Computed values

At the r²SCAN level, Mg₁₁Ba (I4₁/amd) shows a mean Bader charge (Mg) of -0.10 e.